| crystal | symmetry | case | method | remark | result |
|---|---|---|---|---|---|
| alpha-Al2O3 | R-3c | Ta on Al's site, net spin 3 μB at charge -1 and 2 μB at charge -2 | r2SCAN | such energies were too low in their lab check | vertical photoionization energy for electron emission from charge state -2 2.52 eV; vertical emission energy for radiative capture of a hole by the defect in charge state -2 4.63 eV |
| wurtzite BeO | P63mc | B on Be's site, net spin 1 μB at charge -2 and 0 μB at charge -3, in a metastable form at charge -2 | r2SCAN | one charge is never the lowest (negative U); such energies were too low in their lab check | vertical photoionization energy for electron emission from charge state -3 3.76 eV; vertical emission energy for radiative capture of a hole by the defect in charge state -3 4.79 eV |